First-principles data

## Tl2CuCl2F2 [Cmce]
r2SCAN+rVV10 results
spacing between the uppermost valence band and the next one of like spin: 0.00 eV